Simulation summary

Compound, Space group, Functional, Result
Nb2BAs, P63/mmc, DFT-r2SCAN, nearest-neighbour bond length d(Nb–B) 2.30 Å; nearest-neighbour bond length d(Nb–As) 2.65 Å
Au3InGe, P21/m, DFT-r2SCAN, nearest-neighbour bond length d(Au–Ge) 2.54 Å; nearest-neighbour bond length d(Au–In) 2.88 Å
Ce2Pt4Si2P, Cm, DFT-r2SCAN, nearest-neighbour bond length d(Pt–P) 2.35 Å; nearest-neighbour bond length d(Pt–Si) 2.38 Å; nearest-neighbour bond length d(Ce–P) 3.08 Å
ZrTi2Ni3PdAs4, Pm, DFT-r2SCAN, nearest-neighbour bond length d(Ni–As) 2.31 Å; nearest-neighbour bond length d(Pd–As) 2.49 Å; nearest-neighbour bond length d(Ti–As) 2.51 Å; nearest-neighbour bond length d(Zr–As) 2.72 Å
Na2ZnSiS4, I-4, DFT-r2SCAN, nearest-neighbour bond length d(Si–S) 2.13 Å; nearest-neighbour bond length d(Zn–S) 2.33 Å; nearest-neighbour bond length d(Na–S) 2.72 Å
Sr4PtAsO, I4mm, r²SCAN+rVV10, nearest-neighbour bond length d(Sr–O) 2.42 Å; nearest-neighbour bond length d(Sr–Pt) 3.00 Å; nearest-neighbour bond length d(Sr–As) 3.06 Å
LiCaP3O9, P-1, DFT-r2SCAN, nearest-neighbour bond length d(P–O) 1.49 Å; nearest-neighbour bond length d(Li–O) 1.99 Å; nearest-neighbour bond length d(Ca–O) 2.33 Å
Y2PdSn2, C2/m, DFT-r2SCAN, nearest-neighbour bond length d(Pd–Sn) 2.65 Å; nearest-neighbour bond length d(Y–Sn) 3.13 Å
TaNbGaC, P-6m2, DFT-r2SCAN, nearest-neighbour bond length d(Ta–C) 2.17 Å; nearest-neighbour bond length d(Nb–C) 2.19 Å; nearest-neighbour bond length d(Ta–Ga) 2.81 Å; nearest-neighbour bond length d(Nb–Ga) 2.83 Å
B19 TiPt, Pmma, DFT-r2SCAN, nearest-neighbour bond length d(Ti–Pt) 2.74 Å
MnPd2Te2, Ibam, DFT-r2SCAN, nearest-neighbour bond length d(Mn–Pd) 2.76 Å; nearest-neighbour bond length d(Mn–Te) 2.78 Å
Ba3Se2Br2, C2/m, r²SCAN+rVV10, nearest-neighbour bond length d(Ba–Se) 3.21 Å; nearest-neighbour bond length d(Ba–Br) 3.29 Å